Computed values

Within GGA-PBE, AlZrGeN (P-6m2) (under 1.5 GPa pressure) is found to have a DOS within ~0.2 eV of EF of 0.303 states/eV per atom.
NiCoB (Fmmm) was studied in revPBE, where its DOS within ~0.2 eV of EF equals 0.851 states/eV per atom, its spin polarization around the Fermi energy equals -26.94 % and its largest local magnetic moment (spin contribution) equals 0.756 μ_B.
Within GGA-PBE, HfW2TiSi4 (Pm) is found to have a DOS within ~0.2 eV of EF of 0.344 states/eV per atom.
Within DFT-LDA, CrNbS2Se2 (P3m1) (cell parameters taken from CrVS2Se2) (remark: doubtful) is found to have a DOS within ~0.2 eV of EF of 0.535 states/eV per atom.
body-centered tetragonal elemental gallium was studied in r²SCAN, where its DOS within ~0.2 eV of EF equals 0.360 states/eV per atom, its average Fermi velocity equals 16.97 10⁵ m/s, its elastic stiffness c11 equals 63.17 GPa, its elastic stiffness c12 equals 51.04 GPa, its elastic stiffness c13 equals 61.01 GPa and its elastic stiffness c33 equals 53.10 GPa.
Within GGA-PBEsol, PbSi5 (P3m1) (-2.4% axial strain in the [0001] direction) is found to have a DOS within ~0.2 eV of EF of 0.145 states/eV per atom, an energy difference ΔE with respect to the unstrained lattice of 5.613 meV/atom and a σ (uniaxial, tension positive) of -3.312 GPa.
TaNbGa6 (P4/mmm) (-1.5% (001) biaxial strain) was studied in r²SCAN, where its DOS within ~0.2 eV of EF equals 0.131 states/eV per atom, its energy difference ΔE with respect to the unstrained lattice equals 8.171 meV/atom and its mean in-plane stress (negative in compression) equals -5.560 GPa.
Within GGA-PBEsol, NbNiSi (F-43m) is found to have a DOS within ~0.2 eV of EF of 0.919 states/eV per atom, an average Fermi velocity of 3.166 10⁵ m/s, a Voigt–Reuss–Hill shear modulus of 77.46 GPa, an isotropic Young's modulus in the Voigt–Reuss–Hill (VRH) scheme of 204.8 GPa, an elastic stiffness c11 of 289.6 GPa and an elastic stiffness c12 of 143.2 GPa.
Within GGA-PBEsol, Nb2W3 (Fmmm) (-3% (001) biaxial strain) is found to have a DOS within ~0.2 eV of EF of 0.490 states/eV per atom, an energy difference ΔE with respect to the unstrained lattice of 42.49 meV/atom and a mean in-plane stress (negative in compression) of -14.49 GPa.
A 2D sheet of CoWS2Br2 was studied in revPBE, where its DOS within ~0.2 eV of EF equals 0.488 states/eV per atom, its spin polarization around the Fermi energy equals 20.25 % and its largest local magnetic moment (spin contribution) equals 0.871 μ_B.
Hf3ZrN4 (C2/m) (-2% (010) biaxial strain) was studied in GGA-PBE, where its DOS within ~0.2 eV of EF equals 0.310 states/eV per atom, its energy difference ΔE with respect to the unstrained lattice equals 15.73 meV/atom and its mean in-plane stress (negative in compression) equals -10.82 GPa.
Si7C (P-43m) (-1.6% biaxial strain in the (111) plane) was studied in PW91, where its DOS within ~0.2 eV of EF equals 0.056 states/eV per atom.
Pd6Ge2Si (P-6) (+1.5% (0001) biaxial strain, out-of-plane dimension fixed) was studied in r²SCAN, where its DOS within ~0.2 eV of EF equals 0.216 states/eV per atom.
cubic perovskite barium ruthenium trioxide (under 2 GPa pressure) was studied in optB86b-vdW, where its DOS within ~0.2 eV of EF equals 0.680 states/eV per atom, its spin polarization around the Fermi energy equals 1.89 % and its largest local magnetic moment (spin contribution) equals 0.795 μ_B.
Within r2SCAN+rVV10, rocksalt zirconium(III) nitride is found to have a DOS within ~0.2 eV of EF of 0.330 states/eV per atom.
Within vdW-DF, Ti3Nb3C4 (P-3m1) is found to have a DOS within ~0.2 eV of EF of 0.476 states/eV per atom.